Computed values

SevenNet-0 (machine-learned potential) gives monoclinic TaLaSrBaO6 in No. 8 a volume of 16.1 Å³/atom.

DFT-r2SCAN predicts that Ga3Al2Bi3Sb2 in C2 (+0.8% biaxial strain in the (001) plane) has a longest distance from Ga to its first shell of neighbours of 2.753 Å and a strain normal to the (001) plane of -0.648 %.

PET-MAD-S 1.6 (machine-learned potential) gives tetragonal ZnBaSi2N4 in No. 82 a lowest optical phonon at the zone centre (negative if imaginary) of -52.14 cm⁻¹.

DFT-r2SCAN predicts that NaLi2Ag3C6 in R32 has an electron effective mass of 0.38 m_e.